First-principles data

- the gas-phase ligand exchange Zr(N(CH3)2)4 + SiH2Cl2 → Zr(N(CH3)2)3Cl + SiH2ClN(CH3)2: ωB97X-D3(BJ) d(Zr–Cl) of the new bond in the first product 2.42 angstrom, first-product Mayer bond order for the newly created Zr–Cl bond 0.97, charge on Zr in the first product from Hirshfeld population analysis 0.62 e, Si-N distance (new bond, second product) 1.70 angstrom, Mayer bond order (MBO) of the newly formed Si–N bond in the second product 1.21, q(Si) (Hirshfeld, second product) 0.36 e
- Ir(CH2CHCHCH2)Cp adsorbed on Ir(211) precovered with 5.5 H per nm², surface cell area 1.82 nm²: RPBE//rev-vdW-DF2 (remark: the same calculation in rev-vdW-DF2 missed its lab check on clean surfaces) formation energy (against Ir(CH2CHCHCH2)Cp(g)) -1.19 eV, change in adsorbate binding energy from the clean surface (positive = weakened, negative = strengthened) 0.65 eV
- monoclinic HfO2 [P21/c], F on O's site next to Sn on Hf's site, charge 0, spin 1/2, on the O site with 3 Hf at a mean 2.08 Å, about C1 symmetry, nucleus: F with 2 Hf at 2.08 to 2.21 Å and 1 Sn at 2.34 Å, part of the defect, 2.34 Å from the atom with the most spin: r²SCAN on HSE06 geometries (remark: this charge is never the stable one) atomic spin population (Voronoi partitioning) 0.055 electrons
- a regular Ge-Ge bond with added H and F near the interface of GeO2 on Ge(001), 1.1 Å into the Ge from interface 1: HISS (remark: one site in one model; shallow levels aren't counted) thermodynamically stable charge state across the entire band gap of Ge 0.00 e
- gaseous Ir(PF3)2, name: bis(trifluorophosphine)iridium: binary-encounter-Bethe (BEB) theory on G0W0 levels//ωB97X-D3(BJ) (remark: not checked against measurements) 50 eV total electron ionisation (EI) cross-section 16.8 Å², 70 eV total electron ionisation (EI) cross-section 18.6 Å², 100 eV total electron ionisation (EI) cross-section 19.1 Å², 200 eV total electron ionisation (EI) cross-section 16.5 Å², 500 eV total electron ionisation (EI) cross-section 10.5 Å², 1000 eV total electron ionisation (EI) cross-section 6.57 Å²
- gaseous MgPhCl, name: chloro(phenyl)magnesium: binary-encounter-Bethe (BEB) theory on Hartree-Fock orbitals with an ωB97M-V threshold (remark: this method missed its lab check) σ_max (total electron-impact ionization) 18.4 Å²
- H-terminated Si(110) (one H per surface Si atom), ordered monolayer of the alkene C12H7F17 (Si-H* + R-CH=CH2 → Si-CH2CH2R*, R = 1H,1H,2H,2H-perfluorodecyl), Γ = 2.39 molecules nm⁻², 1/cell: optB88-vdW on rev-vdW-DF2 geometries (remark: not checked against measurements) monolayer formation energy per molecule from the uncoated substrate and the vapor (negative values favorable) -2.52 eV
- reaction Ru(hfac)2(CO)2* → Ru(CF3C(O)CC(CF3)O)(hfac)(CO)2* + H* on Ru(0001) precovered with 12.6 Si per nm², 1.59 nm² cell, hfac: hexafluoroacetylacetonate: RPBE//rev-vdW-DF2 (remark: the layer has a lower arrangement that the search missed; the layer rearranges into a lower form than its reference; the search may have missed a lower arrangement of the layer) transition-state energy relative to the gas-phase reactant 2.45 eV